First-principles data

Calculations on boron on the carbon site in 4H-carborundum (4H phase, carbon k position, q = -1, 1×10²⁶ defects/m³, orientation-averaged, no scattering by free electrons or holes) with HSE06 (partly with r²SCAN force constants) + T-matrix and Boltzmann transport (remark: the same calculation in r2SCAN missed its lab check on dopants that give free carriers; the defect's scattering is probably a little low; the change in the bonds probably reaches beyond the atoms calculated) yield a lattice contribution to the thermal conductivity at 200 K of 892 W m⁻¹ K⁻¹, a lattice contribution to the thermal conductivity at 400 K of 279 W m⁻¹ K⁻¹ and a lattice contribution to the thermal conductivity at 600 K of 164 W m⁻¹ K⁻¹.